Computed values

1. rhombohedral Hf$_5$Al$_2$C$_3$ (R$\bar{3}$m, no. 166), point defect C$_{Al}^{×}$, 30-atom cell: PBE average DOS within approximately ±0.4 eV of the Fermi level 0.320 states/eV per atom
2. CaMgScGe2 (Cmmm): PET-OMat-S (machine-learned potential) heat of formation -0.59 eV atom⁻¹
3. tetragonal ordered LaGa$_{0.5}$Al$_{0.5}$O$_3$ (I4/m, no. 87): LDA electron effective mass m* 0.60 m_e
4. tetragonal ordered Hf$_{0.75}$Zr$_{0.25}$O$_2$ (I$\bar{4}$2m, no. 121), point defect Zr$_{Hf}^{×}$ (site 1 of 2), 24-atom cell, from the pure elements: SevenNet-l3i5 (machine-learned potential) defect formation enthalpy ΔH$_f$ 0.61 eV
5. HfO$_2$, (100) film, about 10 Å thick, with S for the outermost O: PBE mean nearest-neighbour distance 2.087 Å, separation of the outermost nuclei along the surface normal 11.41 Å, substituent–host nearest-neighbor distance in the film 2.375 Å
6. tetragonal Ga$_2$S$_2$Te (I4$_1$md, no. 109), point defect Cu$_{i}^{×}$, 30-atom cell, from the pure elements: SevenNet-0 (machine-learned potential) defect formation enthalpy ΔH$_f$ 0.12 eV
7. cubic PtCuNi (F$\bar{4}$3m, no. 216): PBEsol cell parameter a 5.543 Å
8. triclinic ordered In$_{0.5}$Ga$_{0.5}$Se$_{0.75}$Te$_{0.25}$ (P1, no. 1), under +1% of biaxial strain in the (100) plane (on the ordered crystal's own axes): B3LYP theoretical largest eigenvalue gap in the neighborhood of the Fermi level 1.163 eV, theoretical energy gap between occupied and unoccupied states 1.163 eV
9. L11 PtCu (R$\bar{3}$m, no. 166), (10$\bar{1}$0) face, 6.3 Å film: PBE WF 5.12 eV
10. orthorhombic ordered Hf$_{0.5}$Ti$_{0.5}$GeO$_4$ (Immm, no. 71): PBEsol cell parameter a 5.931 Å, lattice parameter b 6.450 Å, c lattice constant 6.548 Å
11. trigonal WTi$_3$Se$_5$S$_3$ (P3m1, no. 156): rVV10 volume 21.2 Å³/atom
12. monoclinic BaMg$_2$Al$_2$ (Cm, no. 8), point defect Hg$_{Al}$ (next to 3 Al and 3 Mg), 1 in 12: PET-OMat-S (machine-learned potential) substitutional energy -0.39 eV
13. rock-salt RbBr (Fm-3m), (110) surface, 7.4 Å film: LDA (remark: doubtful: it includes the strain energy of another functional's geometry) specific surface energy 0.27 J m-2
14. ZrTi4N5 (Immm), O substituting for N (site 1 of 3), 20% O: r2SCAN average DOS within approximately ±0.4 eV of the Fermi level 0.477 states/eV per atom
15. RbAlO2 (Pna21), (010) surface, 4.0 Å film: HSE06@PBE theoretical minimum direct band gap 3.767 eV
16. trigonal SnSi$_5$C$_6$ (P31m, no. 157), (10$\bar{1}$0) face, 4.8 Å film: PBE mean nearest-neighbour distance 1.833 Å, separation of the film's two opposite outermost atomic planes 3.573 Å, minimum nearest-neighbour distance 1.766 Å
17. rhombohedral GaAlAsBi (R3m, no. 160), (11$\bar{2}$0) face, 10.5 Å film: LDA electron affinity χ 4.38 eV
18. monoclinic Te$_2$Se (C2, no. 5): PET-OMat-S (machine-learned potential) (remark: doubtful: it relaxed to a cell whose proportions differ from the given one's by over 8%) volume 32.2 Å³/atom
19. monoclinic ordered In$_{0.5}$Ga$_{0.5}$Se$_{0.5}$Te$_{0.5}$ (Cm, no. 8), sheet, 2 layers: GLLB-SC electron effective mass m* 0.20 m_e
20. monoclinic ordered Sn$_{0.5}$Ge$_{0.5}$O$_2$ (P2$_1$/c, no. 14), (001) face, 9.8 Å film: HSE06@PBE theoretical bandgap 2.29 eV
21. Sc3AlGaN5 (Cmcm): r2SCAN heat of formation -1.53 eV atom⁻¹
22. RbAuI3 (C2/m), (100) surface, 11.7 Å film: rVV10 VBM depth below vacuum 5.19 eV
23. Co, (0001) film, about 14 Å thick: PBE average DOS within approximately ±0.2 eV of the Fermi level 0.901 states/eV per atom, near-E$_F$ spin polarization -66.30 %, largest on-site spin moment 1.736 Bohr magnetons
24. monoclinic ordered CoGe$_{0.5}$Si$_{0.5}$ (P2$_1$, no. 4), (100) face, 4.5 Å film: PW91 theoretical bandgap 0.00 eV